Simulation summary

rhombohedral InSe, electrons by PBEsol on HSE06 bands with spin–orbit coupling (remark: The mobility isn't shown to be converged with the carriers' mesh of wavevectors) → effective DOS N_eff (T = 300 K) 0.11 ×10¹⁹ per cm³, modeled Seebeck coefficient at a carrier concentration of 1 × 10¹⁸ cm⁻³ and 300 K -210 uV/K, PF_max (model, 300 K) 9.0 μW/(cm K²), electronic contribution to the dielectric constant 7.10, ε_s 9.6, maximum phonon energy 28 meV
CuBSeS in Cc, holes by PBEsol on HSE06 bands with spin–orbit coupling (remark: Along at least one direction, the mobility isn't converged; The power factor isn't converged with the carriers' mesh of wavevectors) → effective DOS N_eff (T = 300 K) 1.2 ×10¹⁹ per cm³, modeled Seebeck coefficient at a carrier concentration of 1 × 10¹⁸ cm⁻³ and 300 K 380 uV/K, PF_max (model, 300 K) 34 μW/(cm K²), electronic contribution to the dielectric constant 7.90, ε_s 9.0, maximum phonon energy 81 meV
3R-MoSe2, holes by PBEsol on HSE06 bands (remark: The mobility isn't shown to be converged with the carriers' mesh of wavevectors) → effective DOS N_eff (T = 300 K) 2.0 ×10¹⁹ per cm³, modeled Seebeck coefficient at a carrier concentration of 1 × 10¹⁸ cm⁻³ and 300 K 430 uV/K, PF_max (model, 300 K) 18 μW/(cm K²), electronic contribution to the dielectric constant 12.0, ε_s 12.4, maximum phonon energy 43 meV
ilmenite-type ZnGeO3, holes by PBEsol on HSE06 bands (remark: The mobility isn't shown to be converged with the carriers' mesh of wavevectors; At their thermal speed the carriers would travel less than 0.5 nm between collisions, so transport in bands, which the calculation assumes, doesn't hold) → effective DOS N_eff (T = 300 K) 88 ×10¹⁹ per cm³, modeled Seebeck coefficient at a carrier concentration of 1 × 10¹⁸ cm⁻³ and 300 K 730 uV/K, PF_max (model, 300 K) 11 μW/(cm K²), electronic contribution to the dielectric constant 3.90, ε_s 15.1, maximum phonon energy 88 meV
clausthalite (PbSe), electrons by PBEsol on HSE06 bands with spin–orbit coupling (remark: The mobility isn't shown to be converged with the carriers' mesh of wavevectors; HSE06's gap is hardly wider than PBEsol's, or is narrower, as it can be where PBEsol inverts the bands. The scattering would then be that of the wrong states, so the values are doubtful) → effective DOS N_eff (T = 300 K) 0.31 ×10¹⁹ per cm³, modeled Seebeck coefficient at a carrier concentration of 1 × 10¹⁸ cm⁻³ and 300 K -310 uV/K, PF_max (model, 300 K) 43 μW/(cm K²), electronic contribution to the dielectric constant 21.6, ε_s 187.9, maximum phonon energy 18 meV
Ga2Te5 in I4/m, holes by PBEsol on HSE06 bands with spin–orbit coupling (remark: The mobility isn't shown to be converged with the carriers' mesh of wavevectors) → effective DOS N_eff (T = 300 K) 14 ×10¹⁹ per cm³, modeled Seebeck coefficient at a carrier concentration of 1 × 10¹⁸ cm⁻³ and 300 K 600 uV/K, PF_max (model, 300 K) 32 μW/(cm K²), electronic contribution to the dielectric constant 12.9, ε_s 21.3, maximum phonon energy 29 meV
gamma-GaSe, electrons by PBEsol on HSE06 bands (remark: The mobility isn't shown to be converged with the carriers' mesh of wavevectors; Its two meshes differ by a factor of 1.5 or more, so the mobility and what follows from it may be far off) → effective DOS N_eff (T = 300 K) 0.41 ×10¹⁹ per cm³, modeled Seebeck coefficient at a carrier concentration of 1 × 10¹⁸ cm⁻³ and 300 K -320 uV/K, PF_max (model, 300 K) 15 μW/(cm K²), electronic contribution to the dielectric constant 6.70, ε_s 8.8, maximum phonon energy 38 meV
alpha-rhombohedral B, holes by PBEsol on HSE06 bands (remark: Along at least one direction, the mobility isn't converged; The power factor isn't converged with the carriers' mesh of wavevectors) → effective DOS N_eff (T = 300 K) 0.70 ×10¹⁹ per cm³, modeled Seebeck coefficient at a carrier concentration of 1 × 10¹⁸ cm⁻³ and 300 K 330 uV/K, PF_max (model, 300 K) 200 μW/(cm K²), electronic contribution to the dielectric constant 8.50, ε_s 8.7